trigonal Ti3TaSn2 (P-3m1, no. 164), neutral Sn antisite on the Ta site, 54-site supercell, all Δμ = 0 relative to the elemental phases
functional: optB88-vdW
remark: doubtful: it includes the strain energy of another functional's geometry
formation energy: 1.08 eV

orthorhombic TaTe5 (Cmcm, no. 63), neutral Te monovacancy (6-fold site), tantalum-rich, 36 atoms/cell
functional: rVV10
remark: doubtful
formation energy: 0.22 eV

beta-CaB2H8 (P4_2/m, no. 84), neutral native H interstitial, 44-site supercell, all Δμ = 0 relative to the elemental phases
functional: DFT-LDA
remark: doubtful: it includes the strain energy of another functional's geometry
formation energy: 2.05 eV

rhombohedral Cd6HgS5Se2 (R3m, no. 160), neutral S monovacancy (site 4 of 5), 42-site supercell, all Δμ = 0 relative to the elemental phases
functional: HSE06 hybrid DFT
remark: doubtful: it includes the strain energy of another functional's geometry
formation energy: 3.11 eV

cubic ZrMoZn4 (F-43m, no. 216), neutral Zn antisite on the Zr site, 24-site supercell, all Δμ = 0 relative to the elemental phases
functional: vdW-DF-cx
remark: doubtful: it includes the strain energy of another functional's geometry
formation energy: 2.86 eV

monoclinic Sr2HfPtO6 (C2/m, no. 12), neutral native Pt interstitial, 30-site supercell, all Δμ = 0 relative to the elemental phases
functional: HSE06 hybrid DFT
remark: doubtful: it includes the strain energy of another functional's geometry
formation energy: 5.64 eV

tetragonal LaNiGeN (P4/nmm, no. 129), neutral La monovacancy, 32-site supercell, all Δμ = 0 relative to the elemental phases
functional: SevenNet-l3i5 (machine-learned potential)
formation energy: 4.19 eV

rhombohedral Ti4NbCN4 (R3m, no. 160), neutral Ti monovacancy (site 3 of 4), 40-site supercell, all Δμ = 0 relative to the elemental phases
functional: HSE06 hybrid DFT
remark: doubtful: it includes the strain energy of another functional's geometry
formation energy: 3.00 eV

trigonal In2PSb (P-3m1, no. 164), neutral Sb monovacancy (site 1 of 2), 36-site supercell, all Δμ = 0 relative to the elemental phases
functional: PET-OMat-S (machine-learned potential)
formation energy: 0.09 eV

tetragonal Ti2MoAl (P4/mmm, no. 123), neutral Mo monovacancy, 32-site supercell, all Δμ = 0 relative to the elemental phases
functional: DFT (PBEsol)
formation energy: 2.55 eV

triclinic LaFeAl11 (P-1, no. 2), neutral native Al interstitial, 26-site supercell, all Δμ = 0 relative to the elemental phases
functional: DFT (PBEsol)
formation energy: 2.23 eV

Ti12NiAl3 (P4/mmm), neutral Al vacancy (site 2 of 2), 32-atom cell, from the pure elements
functional: r2SCAN meta-GGA
formation energy: 2.84 eV

Pd2CuAs (Fm-3m), neutral Cu-on-As antisite, 32-atom cell, from the pure elements
functional: MACE-MPA-0 (machine-learned potential)
formation energy: -0.12 eV

rhombohedral Mg4Au3Bi (R-3m, no. 166), neutral B interstitial, 32-site supercell, all Δμ = 0 relative to the elemental phases
functional: HSE06 hybrid DFT
remark: doubtful: it includes the strain energy of another functional's geometry
formation energy: 2.38 eV

tetragonal Zr3Pd4Sb4 (I-42m, no. 121), neutral Zr monovacancy (site 2 of 2), 33-site supercell, all Δμ = 0 relative to the elemental phases
functional: HSE06 hybrid DFT
remark: doubtful: it includes the strain energy of another functional's geometry
formation energy: 4.33 eV

trigonal Zr6RuTe2 (P31m, no. 157), neutral Zr monovacancy (13-fold site), 27-site supercell, all Δμ = 0 relative to the elemental phases
functional: PET-OMAD-S (machine-learned potential)
formation energy: 1.87 eV

NbGe2 (P6422), neutral Ge-on-Nb antisite, 27-atom cell, Ge-rich
functional: PET-OMAD-S (machine-learned potential)
formation energy: 2.31 eV

Al2S3 (C2/m), neutral Al vacancy (6-fold site), 60-atom cell, Al-rich
functional: r2SCAN meta-GGA
formation energy: 6.40 eV

orthorhombic Sc5Pd2As (Fmmm, no. 69), neutral native Sc interstitial, 32-site supercell, all Δμ = 0 relative to the elemental phases
functional: DFT (PBEsol)
formation energy: 2.83 eV

Sr4PtPd5P6 (Immm), neutral Pd vacancy (site 3 of 3), 32-atom cell, from the pure elements
functional: PET-MAD-S 1.6 (machine-learned potential)
formation energy: 1.04 eV

orthorhombic Ga3Al4As6Sb (Imm2, no. 44), neutral native Al interstitial, 28-site supercell, all Δμ = 0 relative to the elemental phases
functional: r2SCAN+rVV10
remark: doubtful: it includes the strain energy of another functional's geometry
formation energy: 3.03 eV

triclinic BaBS3 (P1, no. 1), neutral B monovacancy (site 2 of 2), 30-site supercell, all Δμ = 0 relative to the elemental phases
functional: r2SCAN meta-GGA
formation energy: 2.89 eV

orthorhombic Sn3Ge2Si3 (Pmm2, no. 25), neutral Ge antisite on the Sn site (site 2 of 3), 32-site supercell, all Δμ = 0 relative to the elemental phases
functional: rSCAN
formation energy: -0.17 eV

monoclinic Zr3PdZn8 (Cm, no. 8), neutral Zr monovacancy (next to 3 Pd, 12 Zn and 1 Zr), 36-site supercell, all Δμ = 0 relative to the elemental phases
functional: r2SCAN meta-GGA
formation energy: 2.46 eV

orthorhombic Al3PAsSb (C222_1, no. 20), neutral native P interstitial, 24-site supercell, all Δμ = 0 relative to the elemental phases
functional: optB88-vdW
remark: doubtful: it includes the strain energy of another functional's geometry
formation energy: 3.07 eV

anti-CdI2-type CTa2, neutral Ta monovacancy, tantalum-rich, 27 atoms/cell
functional: PET-OMAD-S (machine-learned potential)
formation energy: 4.66 eV

orthorhombic Zr4PtGa3 (Pmm2, no. 25), neutral Ga monovacancy (site 2 of 3), 32-site supercell, all Δμ = 0 relative to the elemental phases
functional: DFT (PBEsol)
formation energy: 2.99 eV

monoclinic Hf3Zr3Ti2N8 (Cm, no. 8), neutral Zr monovacancy (site 2 of 3), 48-site supercell, all Δμ = 0 relative to the elemental phases
functional: DFT (PBEsol)
formation energy: 3.01 eV

tetragonal Rb2SiH5F (I4mm, no. 107), neutral F monovacancy, 36-site supercell, all Δμ = 0 relative to the elemental phases
functional: HSE06 hybrid DFT
remark: doubtful: it includes the strain energy of another functional's geometry
formation energy: 5.98 eV

cubic Ti6InBi (Pm-3, no. 200), neutral Bi antisite on the Ti site, 32-site supercell, all Δμ = 0 relative to the elemental phases
functional: SevenNet-l3i5 (machine-learned potential)
formation energy: 1.17 eV

trigonal TiSnS2Se2 (P3m1, no. 156), neutral Ti monovacancy (site 2 of 2), 48-site supercell, all Δμ = 0 relative to the elemental phases
functional: DFT-LDA
remark: doubtful: it includes the strain energy of another functional's geometry
formation energy: 5.23 eV

monoclinic HgC4N2H4Br2 (C2/m, no. 12), neutral C monovacancy, 26-site supercell, all Δμ = 0 relative to the elemental phases
functional: r2SCAN+D3(BJ)
remark: doubtful: the cell's symmetry or starting geometry may have kept it from a lower structure
formation energy: 2.88 eV